DFT results

formula	symmetry	system	theory	remark	result
He/1H-MoTe₂ (one He atom, pristine free-standing monolayer)	-	in its physisorption well	r2SCAN+rVV10	-	out-of-plane distance from the sheet's midplane 5.52 Å; QTAIM charge of He 0.00 e; nearest-neighbor distance from guest He to sheet Te 4.23 Å; maximum atomic displacement in the sheet 0.00 Å; total magnetic moment 0.00 μB
a-InGaZnO (In:Ga:Zn = 2:1:1)	-	O atom (bonded to 2 In and 1 Zn; 2.67 Å from the defect) at an O vacancy with one H 2.3 Å away (charge -1; as H on metal; the missing O was bonded to 1 In, 1 Ga and 1 Zn; the metals nearest to the vacant site are Ga at 1.6 Å, In at 1.8 Å, Zn at 2.6 Å, Zn at 2.9 Å and Ga at 3.4 Å)	r2SCAN meta-GGA	such values missed their lab check; a learned potential made the glass; metals trap two of the electrons, and in HSE06 such forms are almost never as stable as charge +1	nuclear quadrupole coupling constant C_Q of ¹⁷O 3.28 MHz; asymmetry parameter η of the electric field gradient tensor 0.55
the aqueous cleavage of the Si-O bond of Si(OSiH3)(OH)2-OH (a cluster model of SiO2) by HF with HCl	-	3 further explicit waters, etchant at 1 mol/L, its parts already together, a second alternative to the lowest path found, associative path	r2SCAN-D4/SMD//B3LYP-D4	this method missed its lab check	ΔG‡(25 °C, largest rise from reactants or any earlier minimum) 55.3 kJ mol⁻¹
glassy CaMgSi₂O₆	-	reaction Si-O + NH3 → Si-NH2 + H-O of one molecule with one Si-O bond, at one 1.68 Å bond picked as typical, with the attacked Si bonded to 4 O, and the leaving O to 2 Si and 1 Mg at angles of 96° and 126° to the bond, in the product	r2SCAN+rVV10	a learned potential made the glass; other bonds change too	q_Bader(attacked Si) 3.18 e; QTAIM charge of the leaving O atom -1.52 e; Bader effective charge of the N atom originating from the molecule -1.67 e; q_Bader(transferred H) 0.66 e
fluorinated monoclinic HfO2(-111), with 18.3 F per nm²	-	C atom (bonded to N and 3 C; one of 2 alike) of intact adsorbed SiH2(NHtBu)2, coverage 0.76 per nm²	r2SCAN ΔSCF on r2SCAN+rVV10 geometries	its lab check passed, but had no case like this; the surface is metastable, as it has a lower form; a bond of the surface opens	C 1s core ionization energy (relative to the vacuum level of the surface with no adsorbate, calibrated using one experimental peak) 291.42 eV
amorphous In-Zn mixed oxide with a molar In-to-Zn ratio of 5:1	-	In atom (bonded to 6 O; to 5 O without the defect; 2.87 Å from the defect) at interstitial H (charge -1; as a hydroxyl; nearest metals Zn at 2.5 Å, Zn at 2.7 Å, In at 2.8 Å, In at 2.8 Å and In at 2.9 Å)	HSE06 on r2SCAN geometries	such values missed their lab check, which had only other elements; a learned potential made the glass; it may ionize in a larger cell; metals trap two of the electrons, and in HSE06 such forms are almost never as stable as charge +1	nuclear quadrupole interaction constant C_Q(¹¹⁵In) 320 MHz
non-crystalline In₂O₃	-	O atom (bonded to 3 In; to 4 In without the defect; 3.04 Å from the defect) at interstitial H (charge -1; as H on metal; nearest metals In at 1.9 Å, In at 2.1 Å, In at 2.9 Å, In at 3.3 Å and In at 3.4 Å)	HSE06 on r2SCAN geometries	such values missed their lab check; a learned potential made the glass; usually not the lowest form at this charge	nuclear quadrupole coupling constant C_Q of ¹⁷O -3.69 MHz
silver	Fm3̄m	substitutional cobalt impurity	r2SCAN meta-GGA	not checked against measurements	E_sol(Co) vs. bulk Co 1.02 eV